{"compound": "Mo3CoB3", "space_group": "Cmcm, #63", "method": "r2SCAN+DMFT at 600 K with a fixed double counting, paramagnetic", "paramagnet's gap by DMFT [eV]": 0.0, "mass enhancement by DMFT": 1.17, "electronic heat capacity coefficient γ by DMFT, per formula unit [mJ/(mol K²)]": 7.5, "instantaneous local moment by DMFT [μB]": 1.718, "lasting local moment by DMFT [μB]": 0.11}
{"compound": "SrCu2GeS4", "space_group": "I-42m, #121", "method": "AFQMC on cohesion (against r2SCAN)", "correction by AFQMC to the cohesive energy [eV per atom]": 0.00}